Calculated properties

In the lab, GaSe (phase not stated) shows a formation enthalpy of -145 kJ/mol, or -0.7514 eV/atom (single crystal, 298.15 K, combustion and synthesis calorimetry). PET-OMAD-S+D3(BJ) (machine-learned potential) gives beta-GaSe (space group P63/mmc) (started as P63/mmc) a ΔHf of -0.5 eV per atom.

MS-B86bl predicts that TiNiGe (space group Pnma) (remark: doubtful: it includes the strain energy of another functional's geometry) has a ΔHf of -0.7 eV per atom.